diamond cubic Si (Fd-3m), indium–iron defect pair (In_Si–Fe_i), charge 0, spin 3/2, about C2v symmetry, nucleus: Fe with 9 Si at 2.42 to 2.81 Å and 1 In at 2.74 Å, part of the defect and with the most spin | HSE06 (remark: transition-metal guests' couplings missed their lab check; the orbital term is left out, and may be large) | ⁵⁷Fe principal HFCC (least of the three by magnitude): -10.5 MHz | principal value of A(⁵⁷Fe) with the middle absolute value: -12.5 MHz | largest-magnitude principal component of A(⁵⁷Fe): -18.2 MHz | core-polarization contribution to the ⁵⁷Fe isotropic hyperfine coupling constant: -29.7 MHz